Co<sub>2</sub>RhNi<sub>3</sub>Mg<sub>6</sub> [Immm], +1% biaxial strain in the (001) plane by DFT-HSE06 -> density of states within about 0.4 eV of the Fermi level 0.363 states/eV per atom, energy relative to the unstrained cell 1.528 meV/atom, mean in-plane stress, positive in tension 1.926 GPa